DFT results

Ta4Cu3 [P6/mmm] was studied in r²SCAN, where its volume-specific absorption cross-section σ<sub>abs</sub>/V of a small sphere in H₂O (400–700 nm) equals 14 μm²/μm³ and its volume-specific absorption cross-section σ<sub>abs</sub>/V of a small sphere in H₂O (700–1350 nm) equals 4.1 μm²/μm³.